- intermetallic NbPt₆In in No. 123: HSE near-Fermi-level density of states (DOS, window half-width ≈ 0.4 eV) 0.197 states/eV per atom